First-principles data

Li2SnBr6 (R-3), at 4 GPa by r²SCAN+D3(BJ) => computed minimum direct band gap 2.463 eV